| Compound | Method | Remark | Result |
|---|---|---|---|
| vanadium-for-zirconium substitution in an isolated 1T-phase ZrSe₂ monolayer | rev-vdW-DF2 | depends on the cell's size; such values missed their lab check | double donor level (+/2+) above Ev -1.00 eV; double donor level (+/2+) below Ec 1.46 eV; (+2/+1) charge transition level relative to the vacuum level -6.76 eV; donor level (0/+) above Ev -0.10 eV; donor level (0/+) below Ec 0.56 eV; (+1/0) charge transition level relative to the vacuum level -5.86 eV |
| gas-phase dissociative ionization e⁻ + MgH(vinyl) → Mg(vinyl) + H⁺ + 2 e⁻ | B2GP-PLYP-D3(BJ)//ωB97X-D3(BJ) | not checked against measurements | 0 K thermochemical threshold energy 16.44 eV |